Computed values

formula & symmetry & system & functional & remark & result & experiment \\
\hline
(11-20)-oriented hexagonal MnCo$_{3}$ surface & P-6m2 & 3.7 Å slab & PBEsol+DMFT & - & largest long-lived d-shell local moment in the paramagnetic state 3.959 Bohr magnetons; maximum instantaneous local moment of a d shell 4.042 Bohr magnetons & - \\
monoclinic V$_{2}$Al$_{3}$ & C2/m & neutral aluminum monovacancy (14-fold site), supercell size: 30 atoms, chemical potential limit: V-rich & LDA & doubtful: it includes the strain energy of another functional's geometry & energy of formation 2.5 eV & - \\
tetragonal U$_{2}$PtC$_{2}$ & I4/mmm & - & HSE06 & - & electronic DOS in a window of about ±0.4 eV centered on the Fermi energy 0.486 states/eV per atom; spin polarisation in the vicinity of the Fermi level 49.54 %; maximum spin magnetic moment on a single atom 1.386 Bohr magnetons & - \\
MgZnTe2 & Pna21 & (010) surface, 4.4 Å film & PET-OMat-S+D3(BJ) (machine-learned potential) & - & specific surface energy 0.4 J m⁻² & - \\
(11-20)-oriented rhombohedral Cd$_{2}$Zn$_{3}$Se$_{5}$ surface & R3m & 6.1 Å slab & PET-MAD-S 1.6 (machine-learned potential) & - & specific surface energy 0.4 J m⁻² & - \\
(010)-oriented monoclinic ZrTiN$_{2}$ surface & C2/m & 6.2 Å slab & PBEsol & - & specific surface energy 2.9 J m⁻² & - \\
Au4Ga3Sb3 & P3m1 & Ag substituting for Au (site 3 of 4), 1 in 12 & HISS & - & electronic DOS in a window of about ±0.4 eV centered on the Fermi energy 0.290 states/eV per atom & - \\
(11-20)-oriented hexagonal Ag$_{2}$PdSn surface & P-6m2 & 9.0 Å slab & LDA & - & theoretical VBM–CBM gap 0.0 eV & - \\
rhombohedral Cr$_{2}$TaNbC$_{4}$ & R-3m & - & HISS & - & magnetization M 0.7 μB/atom & - \\
trigonal Cs$_{3}$Bi$_{2}$Cl$_{9}$ & P321 & antimony-on-bismuth substitution, 1 out of 4 & r2SCAN & doubtful & substitution energy 0.5 eV & - \\
tetragonal PrCoGe$_{3}$ & I4mm & - & EV93 & - & electronic DOS in a window of about ±0.2 eV centered on the Fermi energy 1.147 states/eV per atom; spin polarisation in the vicinity of the Fermi level 69.12 %; maximum spin magnetic moment on a single atom 1.964 Bohr magnetons & - \\
tetragonal USbTe & P4/nmm & neutral antimony monovacancy, 24-site supercell, all Δμ = 0 relative to the elemental phases & LDA & doubtful: it includes the strain energy of another functional's geometry & energy of formation 1.5 eV & - \\
rhombohedral K$_{3}$ScCl$_{6}$ & R-3 & titanium-on-scandium substitution, 1 out of 4 & r2SCAN+rVV10 & - & substitution energy 2.2 eV & - \\
(010)-oriented orthorhombic Sr$_{2}$GdO$_{4}$ surface & Pbam & 15.1 Å slab & PBEsol & - & electron work function 4.2 eV & - \\
Zr3CoAl3Sn2 & P-62m & (10-10) surface, 18.1 Å film & PBEsol & - & electronic DOS in a window of about ±0.2 eV centered on the Fermi energy 0.651 states/eV per atom; spin polarisation in the vicinity of the Fermi level -2.53 %; maximum spin magnetic moment on a single atom 0.619 Bohr magnetons & - \\
trigonal SnO$_{2}$ & P-3m1 & sheet, number of layers: 1 & rev-vdW-DF2 & - & theoretical VBM–CBM gap 2.6 eV & SnO2 (P42/mnm): band gap = 3.6 eV (n-type) \\